First-principles data

Calculations on a surface Mg atom (bonded to 5 O, and to Cl of the adsorbate; 0.1 Å above the adsorbate-free surface's top heavy atom; one of 2 alike) beside intact adsorbed SiH2Cl2 on pristine MgO (100) facet (at a coverage of 0.71/nm²) with r2SCAN+rVV10 (remark: a bond of the surface opens) yield a Mg-O bond length (min) of 2.01 Å, a Mg-O bond length (max) of 2.28 Å and a Mg–Cl bond length to the adsorbate of 2.49 Å.